Simulation summary

* substitutional Sn on Si site 1 (3 Ti and 3 Si neighbors) in layer 1 of the a-Ti0.50Si0.50/Si interface (sample 11): r2SCAN (unrelaxed, k points: 4, spin orbit: False) segregation energy from the bulk -0.46 eV, shift of the electron barrier -0.004 eV
* a-Ti0.50Si0.50/Si interface model 5 with B_Si in plane 3 (site 1, 4 Si in the first shell): HSE06 (unrelaxed, spin: True) segregation energy from the bulk -1.33 eV, shift of the electron barrier 0.459 eV